Computed values

r2SCAN predicts that BaLa2O2 in I4/mmm (+1% biaxial strain in the (110) plane) has a cell volume per atom of 35.3 A^3/atom.
PET-OMat-S (machine-learned potential) predicts that Al4 Lu1 Nb2 in I4/mmm, No. 139 has an E_f of -0.40 eV/atom.